DFT results

An I atom (bonded to Hf, and to Ru of the surface) of intact adsorbed HfI4 on O-precovered Ru(0001) (0.25 ML, hcp sites, 2×2) (adsorbate coverage of 0.99 per nm²) was studied in PBEsol ΔSCF on r²SCAN+rVV10 geometries (remark: not checked against measurements; partly dissociated, with a bond stretched by over 18%; a bond of the surface opens), where its I 3d5/2 CLS vs. Hf-bonded I in gas-phase HfI4 (WF of the adsorbate-free surface added) equals -1.44 eV.

Within HSE06 + Boltzmann transport with a constant mean free path, C15 Os2La (at the r2SCAN equilibrium geometry) (remark: the same calculation in r2SCAN missed its lab check) is found to have a normal Hall coefficient at 295 K (low field, negative for n-type conduction) of 2.22 ×10⁻¹⁰ m³/C.

Within LAK on r²SCAN geometries, an O atom (bonded to 1 In, 1 Ga and 2 Zn; 3.77 Å from the defect) at an O vacancy (charge 0; the missing O was bonded to 3 In and 1 Zn; nearest metals In at 1.7 Å, Zn at 2.0 Å, In at 2.5 Å, In at 2.9 Å and In at 2.9 Å) in amorphous InGaZnO4 with a low mass density of 5.53 g cm⁻³ (remark: such values missed their lab check; a learned potential made the glass) is found to have an oxygen-17 quadrupolar coupling C_Q of 2.12 MHz.

Within DFT-LDA, perovskite-type CaTiO3 in which tin replaces 4 of the titanium atoms in 8 formula units (single stress-free SQS, space group P1, pseudocubic axes a ≤ b ≤ c, single-domain response at 0 K and constant strain) (remark: the same calculation in r2SCAN+rVV10 missed its lab check; the cell is polar, so this may be a frozen ferroelectric's response; r2SCAN+rVV10 overestimates undoped CaTiO3's permittivity) is found to have a differential permittivity along a averaged over fields from −1 to +1 MV/cm of 57.9, an electric-field-induced polarisation at 1 MV/cm along the stiffer of the ±a directions of 4.09 μC/cm2, a dielectric energy density under 1 MV/cm applied in the less polarizable sense along a of 1.91 J/cm³, a P(1 MV/cm) − P(0) along a in the softer sense of 5.98 μC/cm2 and a dielectric energy density under 1 MV/cm applied in the more polarizable sense along a of 2.98 J/cm³.

Within r²SCAN+rVV10, the band of the Si-Si stretch of SiH3 bonded to Si (one mode per cell) at the reacting site after the step Si2H6(g) → Si2H5* + H* (at the two atoms of one dimer (bare Si and bare Ge)) on Si(001)-2×1 with all other surface sites capped by H (2.4 nm² supercell) (remark: the product may have lower forms) is found to have an ω_harm of 441 1/cm.

Within rev-vdW-DF2//r²SCAN+rVV10, the reaction N-H* + Ru(EtCp)2 → N-Ru(EtCp)* + EtCpH (Ru(EtCp)2 = bis(ethylcyclopentadienyl)ruthenium) at a full inhibitor layer of butanoic acid (bound by nPrCOOH + NH2* → C4H7O2* + NH3; 4.3 per nm²), less one molecule per cell, on a-Si3N4 with 4.3 NH2/nm² and 4.3 NH/nm² (1.16 nm² surface unit cell) (remark: not checked against measurements; its edge-sharing tetrahedra may be unusually reactive; one patch of a glass that a learned potential made; the slab has a lower form) is found to have a reaction energy with the products still adsorbed, referenced to the separated reactants of 2.16 eV.

layered hexagonal GaN doped with 8.33 cat% Y, held flat (lattice-matched in plane to wurtzite (0001), biaxially strained by -3%, one SQS supercell (Ga44Y4N48)) was studied in r2SCAN meta-GGA (remark: not checked against measurements), where its a-axis lattice constant equals 3.142 Å and its unit-cell dimension along the c axis equals 6.070 Å.

gaseous CuCl2 (name: copper dichloride) was studied in ωB97M-V without VV10//ωB97X-D3(BJ) (remark: not checked against measurements), where its rotationally averaged electronic polarisability in the static limit equals 10.2 Å3.

Within DFT (PBEsol), the 180° polarization domain wall on (31-40) in wurtzite-structure ZnO (array of kinks spaced 3.5 cells apart on an IDB*, wall moves as the kinks move) (remark: not checked against measurements) is found to have a domain wall formation energy per unit area of 178.6 mJ/m², a barrier to domain-wall propagation by one step, whole wall moving together of 63.6 mJ/m² and a polarisation change across the domain wall of 170.6 μC/cm2.

Within r²SCAN + harmonic transition-state theory, an extra O atom in amorphous Ta75Si25 (mean over cells, no tunneling) (remark: not checked against measurements; the glass itself settled at a site, which makes this unsure; for H in metallic glasses such barriers are mostly above the measured ones; a learned potential made the glass; may be off by several orders of magnitude) is found to have a log₁₀[D(25 °C)/(m²/s)] of -40.7, a log₁₀[D(100 °C)/(m²/s)] of -33.9 and a log₁₀[D(400 °C)/(m²/s)] of -21.7.

Butylsilane adsorbed on OH-terminated amorphous Al2O3 (7.2 OH nm⁻²) (1.11 nm² surface unit cell) was studied in transition-state theory on ωB97M-V//r²SCAN+rVV10 (remark: not checked against measurements; includes a surface proton's move; one patch of a glass that a learned potential made; the slab has a lower form), where its Arrhenius activation energy Ea,des for desorption of the intact molecule, T = 250 °C equals 0.77 eV, its decadic logarithm of the molecular desorption rate constant in s⁻¹ at 150 °C equals 8.5, its decadic logarithm of the molecular desorption rate constant in s⁻¹ at 250 °C equals 10.2, its decadic logarithm of the molecular desorption rate constant in s⁻¹ at 350 °C equals 11.4 and its decadic logarithm of the molecular desorption rate constant in s⁻¹ at 450 °C equals 12.2.

Within r2SCAN meta-GGA, nickel at an interstitial site (Ni_i) in GaN (gallium mononitride) (net spin moment: 1 μB for charge +1, 0 μB for charge 0) (remark: such values missed their lab check) is found to have a structural relaxation energy of the q = +1 state from the atomic positions of the q = 0 state of 0.69 eV, an electron–phonon coupling strength (Huang–Rhys factor) in charge state +1, from the geometry of charge state 0 of 24, an effective phonon energy ħΩ in charge state +1, along the +1/0 configuration coordinate of 24 meV, a structural relaxation energy of the q = 0 state from the atomic positions of the q = +1 state of 0.66 eV, an electron–phonon coupling strength (Huang–Rhys factor) in charge state 0, from the geometry of charge state +1 of 20 and an effective phonon energy ħΩ in charge state 0, along the +1/0 configuration coordinate of 28 meV.